DFT results

We ran rVV10 on C4H5BrN2O (P-1, No. 2) (remark: doubtful) and found that its CBM effective mass is 4.12 m₀.

We ran HSE06 hybrid DFT on W5Si3 (I4/mcm) (+0.8% biaxial strain in the (110) plane) and found that its volume is 14.4 Å³ per atom.